DFT results

* Ru(10-10) slab, initially bare, with F surface coverage of 4.4 atoms per square nanometre, 0.92 nm² supercell: r2SCAN+rVV10 (remark: from a provisional projection; its electronic state is in doubt; r2SCAN+rVV10's magnetism here may be an artefact) mean ICOHP of the intact Ru–Ru back bonds before modification, for surface Ru bonded to 1 F of the added atoms -1.64 eV, post-modification mean ICOHP of surviving Ru-Ru back bonds at surface Ru bonded to 1 added F -1.54 eV